Computed values

According to PBE0-D3(BJ) on r2SCAN+rVV10 geometries, the reaction Si-O + HF → Si-F + H-O of one molecule with one Si-O bond in a-SiOₓ (x = 1.75, Si40O70 model) (at one 1.63 Å bond picked for a low transition state, with the attacked Si bonded to 4 O, and the leaving O to 2 Si at an angle of 119° to the bond) (remark: the glass is a bond-switching model; the attacked bond doesn't fully break) has a calculated band gap Eg at Γ for the transition structure of 6.78 eV and a calculated zone-center band gap of the reacted supercell of 6.73 eV.
According to PBE0-D3(BJ) on r2SCAN+rVV10 geometries, the reaction Hf-O + NH3 → Hf-NH2 + H-O of one molecule with one Hf-O bond in amorphous HfO2 (at one 2.04 Å bond picked as typical, with the attacked Hf bonded to 6 O, and the leaving O to 3 Hf at angles of 103° and 140° to the bond) (remark: a learned potential made the glass; the attacked bond doesn't fully break) has a calculated band gap Eg at Γ for the transition structure of 6.46 eV and a calculated zone-center band gap of the reacted supercell of 6.33 eV.
At the r2SCAN+rVV10 level, the reaction Al-O + HF → Al-F + H-O of one molecule with one Al-O bond in amorphous phase of Zr2Al2O7 (at one 1.75 Å bond picked for a low transition state, with the attacked Al bonded to 4 O, and the leaving O to 2 Al and 1 Zr at angles of 108° and 112° to the bond) (remark: a learned potential made the glass) shows a calculated supercell bandgap at the Γ point prior to insertion of the molecule of 4.17 eV.
At the PBE0-D3(BJ) on r2SCAN+rVV10 geometries level, the reaction Si-O + NH3 → Si-NH2 + H-O of one molecule with one Si-O bond in amorphous phase of MgSiO3 (at one 1.56 Å bond picked for a low transition state and for a low product, with the attacked Si bonded to 4 O, and the leaving O to 1 Si and 1 Mg at an angle of 135° to the bond) (remark: a learned potential made the glass; the attacked bond doesn't fully break; a higher saddle may lie on the way) shows a calculated band gap Eg at Γ for the transition structure of 5.55 eV.
At the PBE0-D3(BJ) on r2SCAN+rVV10 geometries level, the reaction Si-O + H2O → Si-OH + H-O of one molecule with one Si-O bond in organosilicate glass (SiCOH) with one methyl group to three Si (modelled as Si30C10O55H30) (at one 1.63 Å bond picked for a low product, with the attacked Si bonded to 3 O and 1 C, and the leaving O to 2 Si at an angle of 151° to the bond) (remark: the glass is a bond-switching model) shows a calculated supercell bandgap at the Γ point prior to insertion of the molecule of 8.00 eV, a calculated Eg(Γ) of the cell in the reactant complex of 7.61 eV, a calculated band gap Eg at Γ for the transition structure of 7.38 eV and a calculated zone-center band gap of the reacted supercell of 7.93 eV.
At the PBE0-D3(BJ) on r2SCAN+rVV10 geometries level, the reaction Si-C + HF → Si-F + H-C of one molecule with one Si-C bond in amorphous SiBCN (hydrogen content 8 at.%, cell composition Si28B24N54C8H10) (at one 1.82 Å bond picked for a low transition state, with the attacked Si bonded to 3 N and 1 C, and the leaving C to 1 B and 2 Si at angles of 106° and 133° to the bond) (remark: the glass is a bond-switching model; this glass's gap and easiest reactions may be those of defects) shows a calculated supercell bandgap at the Γ point prior to insertion of the molecule of 3.94 eV and a calculated Eg(Γ) of the cell in the reactant complex of 4.31 eV.
According to r2SCAN+rVV10, the reaction Al-O + H2 → Al-H + H-O of one molecule with one Al-O bond in amorphous phase of Al2O3 (at one 1.79 Å bond picked as typical, with the attacked Al bonded to 5 O, and the leaving O to 3 Al at angles of 121° and 129° to the bond) (remark: a learned potential made the glass) has a calculated supercell bandgap at the Γ point prior to insertion of the molecule of 4.36 eV and a calculated Eg(Γ) of the cell in the reactant complex of 4.48 eV.
According to PBE0-D3(BJ) on r2SCAN+rVV10 geometries, the reaction As-Se + H2O → As-OH + H-Se of one molecule with one As-Se bond in amorphous phase of As2Se3 (at one 2.5 Å bond picked as typical, with the attacked As bonded to 3 Se, and the leaving Se to 2 As at an angle of 88° to the bond) (remark: a learned potential made the glass; the attacked bond doesn't fully break) has a calculated band gap Eg at Γ for the transition structure of 2.57 eV and a calculated zone-center band gap of the reacted supercell of 2.60 eV.